HISS gives the (101) surface of La5In3 (space group I4/mcm) (5.5 Å film) a work function φ of 2.93 eV.
rVV10 predicts that PVS4 (space group C2/m) has a DOS within ~0.4 eV of EF of 0.489 states/eV per atom, a DOS spin polarization near EF of 7.76 % and a maximum spin magnetic moment on a single atom of 0.163 μB.